Calculated properties

Within DFT-PBEsol, CoAg2CuIn2 (P3m1, no. 156) is found to have a density of states within about 0.2 eV of the Fermi level of 0.659 states/eV per atom, a spin polarisation near the Fermi level of -45.18 % and a largest spin moment on one atom of 0.774 μB.

FeCo2B (Pnma) was studied in TASK, where its density of states within about 0.4 eV of the Fermi level equals 0.645 states/eV per atom and its spin polarisation near the Fermi level equals -60.91 %.